Simulation summary

- orthorhombic BaNi2P4: r²SCAN unscreened intraband plasma energy 3.52 eV, lowest bare plasma energy over all polarisations 3.10 eV, lowest plasmon energy 14.18 eV, solar absorptance of an opaque sample 55 %, VLT (10 nm film) 36 %, spectral width of the indefinite-permittivity range 0.00 eV
- PdAg6Zn10 (space group No. 162): r²SCAN unscreened intraband plasma energy 6.10 eV, lowest bare plasma energy over all polarisations 5.48 eV, lowest plasmon energy 10.47 eV, quasi-static Q_LSPR (−ε1/ε2) at 633 nm 1.0, solar absorptance of an opaque sample 22 %, VLT (10 nm film) 23 %
- TiVMoRh (space group No. 216): r²SCAN unscreened intraband plasma energy 3.27 eV, lowest plasmon energy 10.74 eV, quasi-static Q_LSPR (−ε1/ε2) at 633 nm 0.13, solar absorptance of an opaque sample 33 %, VLT (10 nm film) 9 %, mean imaginary dielectric constant ε₂ due to interband transitions at wavelengths of 800 to 2500 nm 56
- MgCuSi (space group P4/nmm): r²SCAN unscreened intraband plasma energy 6.19 eV, lowest bare plasma energy over all polarisations 4.88 eV, lowest plasmon energy 2.15 eV, width Δ(ħω) of the transparency band above the plasmon 0.00 eV, quasi-static Q_LSPR (−ε1/ε2) at 633 nm 0.20, solar absorptance of an opaque sample 40 %
- La8Zn2Ga (space group No. 12): r²SCAN unscreened intraband plasma energy 2.37 eV, lowest bare plasma energy over all polarisations 2.15 eV, lowest plasmon energy 11.15 eV, quasi-static Q_LSPR (−ε1/ε2) at 633 nm 0.46, solar absorptance of an opaque sample 32 %, VLT (10 nm film) 19 %
- CeY2N3 (space group No. 164): r²SCAN unscreened intraband plasma energy 2.53 eV, lowest bare plasma energy over all polarisations 2.41 eV, lowest plasmon energy 12.93 eV, solar absorptance of an opaque sample 71 %, VLT (10 nm film) 63 %, spectral width of the indefinite-permittivity range 0.00 eV
- BaLaNi2 (space group No. 38): r²SCAN unscreened intraband plasma energy 2.54 eV, lowest bare plasma energy over all polarisations 2.07 eV, lowest plasmon energy 10.17 eV, quasi-static Q_LSPR (−ε1/ε2) at 633 nm 0.01, solar absorptance of an opaque sample 45 %, VLT (10 nm film) 27 %
- YRhPtAu (space group No. 47): r²SCAN unscreened intraband plasma energy 4.36 eV, lowest bare plasma energy over all polarisations 4.05 eV, lowest plasmon energy 12.54 eV, solar absorptance of an opaque sample 45 %, VLT (10 nm film) 16 %, spectral width of the indefinite-permittivity range 0.00 eV
- Sc2WB6 (space group No. 191): r²SCAN unscreened intraband plasma energy 3.76 eV, lowest bare plasma energy over all polarisations 3.58 eV, lowest plasmon energy 22.10 eV, solar absorptance of an opaque sample 45 %, VLT (10 nm film) 25 %, spectral width of the indefinite-permittivity range 0.00 eV
- La5Ir2Ge5 (space group C2/m): r²SCAN unscreened intraband plasma energy 2.37 eV, lowest bare plasma energy over all polarisations 1.81 eV, lowest plasmon energy 13.72 eV, solar absorptance of an opaque sample 47 %, VLT (10 nm film) 32 %, spectral width of the indefinite-permittivity range 0.00 eV
- Mg2CoAuN (space group No. 123): r²SCAN unscreened intraband plasma energy 4.38 eV, lowest bare plasma energy over all polarisations 2.53 eV, lowest plasmon energy 5.03 eV, quasi-static Q_LSPR (−ε1/ε2) at 633 nm 0.27, solar absorptance of an opaque sample 39 %, VLT (10 nm film) 25 %
- Hf4C2PS (space group No. 187): r²SCAN unscreened intraband plasma energy 3.95 eV, lowest bare plasma energy over all polarisations 2.35 eV, lowest plasmon energy 20.82 eV, solar absorptance of an opaque sample 50 %, VLT (10 nm film) 37 %, spectral width of the indefinite-permittivity range 0.08 eV
- PdAgZn6 (space group No. 187): r²SCAN unscreened intraband plasma energy 8.49 eV, lowest bare plasma energy over all polarisations 8.24 eV, lowest plasmon energy 12.34 eV, quasi-static Q_LSPR (−ε1/ε2) at 633 nm 2.0, solar absorptance of an opaque sample 22 %, VLT (10 nm film) 43 %
- CuTa2Se6 (space group C2/m): r2SCAN+rVV10 unscreened intraband plasma energy 2.17 eV, lowest bare plasma energy over all polarisations 1.06 eV, lowest plasmon energy 20.23 eV, solar absorptance of an opaque sample 63 %, VLT (10 nm film) 42 %, spectral width of the indefinite-permittivity range 0.38 eV
- Y4AuPSe2 (space group P2/m): r²SCAN unscreened intraband plasma energy 2.71 eV, lowest bare plasma energy over all polarisations 2.40 eV, lowest plasmon energy 15.73 eV, solar absorptance of an opaque sample 57 %, VLT (10 nm film) 57 %, spectral width of the indefinite-permittivity range 0.00 eV
- Y5Bi (space group No. 65): r²SCAN unscreened intraband plasma energy 2.56 eV, lowest bare plasma energy over all polarisations 2.37 eV, lowest plasmon energy 12.88 eV, quasi-static Q_LSPR (−ε1/ε2) at 633 nm 0.10, solar absorptance of an opaque sample 45 %, VLT (10 nm film) 33 %